First-principles data

HSE06 predicts that the B_Si-C_i complex in 4H-SiC (4H polytype, charge 0, spin 1/2, on the hexagonal site of Si, about Cs symmetry, nucleus: C with 1 C at 1.52 Å and 3 Si at 1.84 to 1.94 Å, 1.52 Å from the atom with the most spin) has a ¹³C isotropic hyperfine parameter a_iso of -24.3 MHz, a dipolar ¹³C hyperfine coupling constant T (A∥ = a_iso + 2T) of -0.95 MHz, a spin density integrated over the atom's Voronoi cell of 0.009 electrons, an integrated s spin density inside the atomic PAW sphere of -0.004 electrons and a spin-up minus spin-down p occupation in the atom's PAW sphere of -0.015 electrons.